W2Se3S (R3m) by GFN1-xTB (tight binding) (remark: doubtful: it relaxed to a cell whose proportions differ from the given one's by over 8%) → energy difference ΔE with respect to the Cm ordered configuration -0.025 meV atom⁻¹
Hg2SSe (Pmn21) by revPBE (remark: doubtful: it includes the strain energy of another functional's geometry) → energy difference ΔE with respect to the Cm ordered configuration -0.558 meV atom⁻¹
ZnCd3S4 (Cm), 46% unlike-species pairs, P1 ordering by Stillinger-Weber (force field) → energy difference ΔE with respect to the Cm ordered configuration -2.995 meV atom⁻¹
MgZnO2 (Pmn21) by PBEsol+D3(BJ) → energy difference ΔE with respect to the Cm ordered configuration 3.634 meV atom⁻¹
SnGe3Se4 (Pm) by SevenNet-l3i5 (machine-learned potential) → energy difference ΔE with respect to the Cm ordered configuration 0.966 meV atom⁻¹
WMoN2 (Pnnm) by PET-OMAD-S (machine-learned potential) (remark: doubtful: the cells may differ in a second way, such as a distortion that only some of them made, so their differences needn't come from the stated change) → energy difference ΔE with respect to the Cm ordered configuration 9.226 meV atom⁻¹
AlGaAs2 (Cm) by revTPSS (remark: doubtful: it includes the strain energy of another functional's geometry) → energy difference ΔE with respect to the Cm ordered configuration -0.428 meV atom⁻¹
SnC8Si (P1), 80% unlike-species pairs, P1 ordering by r2SCAN (remark: doubtful: it includes the strain energy of another functional's geometry) → energy difference ΔE with respect to the Cm ordered configuration 17.48 meV atom⁻¹
Cd2VAsO7 (C2/m), 0% unlike-species pairs, C2/m ordering by SevenNet-0 (machine-learned potential) → energy difference ΔE with respect to the Cm ordered configuration 9.245 meV atom⁻¹
Al2PAs (R3m) by rSCAN (remark: doubtful: it includes the strain energy of another functional's geometry) → energy difference ΔE with respect to the Cm ordered configuration 3.806 meV atom⁻¹
CoCu (C2/m), C2/m order by r2SCAN (remark: doubtful: it includes the strain energy of another functional's geometry) → energy difference ΔE with respect to the Cm ordered configuration 4.649 meV atom⁻¹
InGa2AlSb4 (P1), P1 order with 56% unlike pairs by HSEsol (remark: doubtful: it includes the strain energy of another functional's geometry) → energy difference ΔE with respect to the Cm ordered configuration 1.339 meV atom⁻¹